Computed values

| Crystal | Space group | Case | Theory | Remark | Result | lab value |
|---|---|---|---|---|---|---|
| InAl4As4Sb | Imm2 | - | MACE-MPA-0 (machine-learned potential) | - | volume per atom 25.7 Å³/atom | - |
| B4N3P | Cm | - | PET-OMat-S (machine-learned potential) | - | volume per atom 7.3 Å³/atom | - |
| WZ aluminum arsenide | - | As-site P, 1 in 24 | r²SCAN | - | energy of substitution -0.20 eV | - |
| Hf2ZrCN2 (10-10) surface | No. 164 | 8.4 Å film | GGA-PBEsol | - | surface energy σ 3.09 J/m² | - |
| Ir2P (diiridium phosphide) | No. 225 | (111) surface plane, 16.1 Å film | GGA-PBE | - | WF 5.01 eV | - |
| HfTiC2 | R-3m | (10-10) surface, 5.5 Å film | LDA | - | N(E) within ~0.2 eV of E_F 0.648 states/eV per atom | - |
| ZrTiN | No. 65 | - | r²SCAN+SOC | - | calculated E_g 0.00 eV | - |
| HfNi4As2 | - | slab cut parallel to the (001) plane, about 8 Å thick (on the ordered crystal's own axes), with Fe for the outermost Ni | r²SCAN+rVV10 | - | N(E) within ~0.2 eV of E_F 0.700 states/eV per atom; spin polarisation in the vicinity of the Fermi level -57.94 %; largest local magnetic moment (spin contribution) 2.955 μ_B | - |
| CoBi3 | No. 62 | - | r²SCAN | - | N(E) within ~0.4 eV of E_F 0.579 states/eV per atom | - |
| AlN | F-43m | (110) surface, 13.9 Å film | LDA | - | calculated E_g 2.65 eV | bulk AlN (zincblende, F-43m): band gap = 5.34 eV |
| CsBr (cesium bromide) | No. 139 | neutral vacancy on the Cs sublattice, under -1.5% of biaxial strain in the (001) plane, 32-atom cell, Br-rich | MACE-MPA-0+D3(BJ) (machine-learned potential) | - | E_f -1.10 eV | - |
| W2MoGe2Si4 | Fmm2 | - | GGA-PBEsol | - | wavenumber of the lowest-lying optical phonon at the Brillouin zone centre (negative if imaginary) 120.6 1/cm | - |
| LaOBiSeS | - | 2D form | GGA-PBE | - | ionization potential (IP) 5.23 eV | - |
| Mg3SSe2 (10-10) surface | No. 164 | 6.6 Å film | r²SCAN | - | ionization potential (IP) 4.42 eV | - |
| TiSn2Se6 | No. 164 | Sn-site Sb, 1 in 8 | PBE+D3(BJ) | doubtful: the moment doesn't fit the electron count, so bands are partly filled on this k-mesh | total magnetic moment per cell 0.727 μ_B; largest local magnetic moment (spin contribution) 0.065 μ_B | - |
| KVSe2 | No. 15 | - | SevenNet-l3i5 (machine-learned potential) | - | volume per atom 30.0 Å³/atom | - |